formula & space group & case & theory & surface energy [J/m²] \\
\hline
NbSiC2(11-20) surface & P3m1, trigonal & 8.0-Å-thick slab & PET-OMat-S (machine-learned potential) & 1.8 \\